Calculated properties

hybrid DFT (HSE06) predicts that CsRb2KS2 (P-4m2) (+3.6% uniaxial strain along [100]) has a calculated band-gap energy of 2.83 eV.
hybrid DFT (HSE06) gives Rb4Al3GaSi2Ge2 (Imm2) a volume of 30.6 Å3/atom.
PET-OMat-S (machine-learned potential) predicts that CuAu2Zn (P4mm) has a C11 of 112.0 GPa, a C12 of 118.6 GPa, a C13 of 121.3 GPa, a C33 of 140.3 GPa and a C44 of 47.98 GPa.
DFT (LDA) gives tetragonal ZrIrPtZn (I4̄m2, #119) a volume of 15.4 Å3/atom.
DFT-PBEsol predicts that cubic Cs₂SrCdBr₆ (Fm3̄m, #225) (remark: doubtful) has a directional harmonic mean hole mass ⟨1/mh*⟩⁻¹ of 1.343 m0.
HISS predicts that ZrHf2S2Se4 (C2) has a calculated band-gap energy of 1.55 eV.
hybrid DFT (HSE06) predicts that Ca4Sn3As5 (Cm) has a D(E) averaged from about 0.4 eV below to about 0.4 eV above EF of 0.279 states/eV per atom and an E_mix (ref. CaSn₂ and CaAs₂, both Cmcm) of 26.36 meV/atom.
DFT-PBEsol predicts that ZrPdSn (F-43m) (+2% biaxial strain in the (111) plane) (remark: without LO-TO splitting) has a highest phonon wavenumber at q = 0 (without LO–TO splitting) of 200 cm⁻¹.
PET-MAD-S 1.6 (machine-learned potential) gives InAlBi2 (I-42d) a formation energy from the elements of -0.04 eV atom⁻¹.
DFT (r2SCAN) predicts that Li2SiS3 (Cmc21) has a lowest Γ-point phonon frequency excluding acoustic modes (imaginary reported as negative) of 93.90 cm⁻¹, an average high-frequency dielectric constant of 4.057 and an isotropically averaged refractive index n(λ → ∞) of 2.014.
DFT-PBEsol gives monoclinic Lu₂TiO₅ (C2/c, #15) a compression modulus of 162 GPa.
PBE0 gives trigonal ordered In₀.₂₅Al₀.₇₅Sb (P3m1, #156) (biaxially strained by +3% in the (112̄0) plane) (remark: without LO-TO splitting) a highest phonon wavenumber at q = 0 (without LO–TO splitting) of 312 cm⁻¹.
AM05 gives Pb4GeSn3 (P-43m) (remark: doubtful: it includes the strain energy of another functional's geometry) a formation energy from the elements of 0.21 eV atom⁻¹.
In experiments on Cl2 (solid, Cmce), the density is 2030 kg/m³ (solid at low temperature). rVV10 predicts that Cl (P21/c) has a crystal density of 2.248 g/cm3, a mean nearest-neighbor separation of 2.068 Å, a unit-cell edge length b of 3.957 Å, a c-axis lattice parameter of 7.664 Å, a β (conventional cell) of 117.4 degrees and an average first-shell bond length around the Cl site of 2.068 Å.
DFT (r2SCAN) predicts that B4NP3 (P3m1) has a directional harmonic mean hole mass ⟨1/mh*⟩⁻¹ of 0.341 m0.
DFT-PBEsol predicts that trigonal NiAuBi₂ (P3̄m1, #164) (remark: doubtful: differences from other cells or methods may come from unequal k-meshes, smearings or other settings) has a GH of 26.99 GPa, a VRH-averaged elastic modulus E of 73.99 GPa, a C11 of 128.3 GPa, a C12 of 82.32 GPa, a C13 of 73.34 GPa and a C33 of 144.5 GPa.